With HSE06, we obtain for a Mn–B defect pair (Mnᵢ–B(Si)) in c-Si (charge +1, spin 5/2, about C3v symmetry, nucleus: Si with 4 Si at 2.35 to 2.36 Å, 4.84 Å from the atom with the most spin, mean of 3 alike) a local spin population from Voronoi analysis of 0.021 electrons, a PAW-sphere s spin population of the atom of 0.002 electrons, a PAW-sphere p spin population of the atom of 0.007 electrons and a d-projected spin magnetization within the atom's PAW sphere of 0.001 electrons.

With HSE06, we obtain for a vacancy of Hf next to a vacancy of O in HfO2 in Pca21 (charge -3, spin 1/2, on the O site with 3 Hf at a mean 2.10 Å, about C1 symmetry, nucleus: Hf with 6 O at 2.01 to 2.24 Å, 3.5 Å from the atom with the most spin) (remark: the electron may be partly the host's own) a local spin population from Voronoi analysis of 0.253 electrons, a PAW-sphere s spin population of the atom of 0.005 electrons, a PAW-sphere p spin population of the atom of 0.008 electrons and a d-projected spin magnetization within the atom's PAW sphere of 0.101 electrons.

Calculations on a N–N defect pair (Nᵢ–Nᵢ) in 4H-SiC in P6₃mc, No. 186 (4H polytype, charge +1, spin 1/2, about C1 symmetry, nucleus: Si with 4 C at 1.85 to 1.90 Å, 2.77 Å from the atom with the most spin) with r2SCAN on HSE06 geometries (remark: this charge is never the stable one) yield a local spin population from Voronoi analysis of 0.062 electrons.

Calculations on an O–P defect pair (Oᵢ–P(Si)) in β-Si₃N₄ in P6₃/m, No. 176 (charge 0, spin 1/2, about Cs symmetry, nucleus: Si with 4 N at 1.72 to 1.73 Å, 1.72 Å from the atom with the most spin, mean of 2 alike) with PBEsol on HSE06 geometries yield a local spin population from Voronoi analysis of 0.011 electrons.

Calculations on a lattice vacancy in α-Ge (at the measured lattice, charge -3, spin 1/2, about C1 symmetry, nucleus: Ge with 3 Ge at 2.49 to 2.53 Å, with the most spin) with DD-PBE0 on HSE06 geometries (remark: probably depends on the cell's size; sensitive to the k-mesh) yield a local spin population from Voronoi analysis of 0.140 electrons.

With HSE06, we obtain for a vacancy of Ge next to interstitial F in zinc-blende SiGe in F-43m (an ordered alloy, charge -2, spin 1/2, about Cs symmetry, nucleus: Si with 4 Ge at 2.39 to 2.41 Å, 2.39 Å from the atom with the most spin, mean of 2 alike) a local spin population from Voronoi analysis of 0.030 electrons, a PAW-sphere s spin population of the atom of 0.001 electrons, a PAW-sphere p spin population of the atom of 0.005 electrons and a d-projected spin magnetization within the atom's PAW sphere of 0.002 electrons.

Calculations on an O interstitial in low quartz (SiO₂) (charge +1, spin 1/2, about C1 symmetry, nucleus: Si with 4 O at 1.58 to 1.77 Å, 2.65 Å from the atom with the most spin) with DD-PBE0 on HSE06 geometries yield a local spin population from Voronoi analysis of -0.004 electrons.

With HSE06, we obtain for a vacancy–W defect pair (Va(In)–W(In)) in monoclinic InGaZnO₄ in P2/m, No. 10 (Ga and Zn ordered in rows, charge +1, spin 1/2, on the In site with 6 O at a mean 2.19 Å and the In site with 6 O at a mean 2.19 Å, about C1 symmetry, nucleus: In with 6 O at 2.14 to 2.22 Å, 5.06 Å from the atom with the most spin) a local spin population from Voronoi analysis of 0.000 electrons.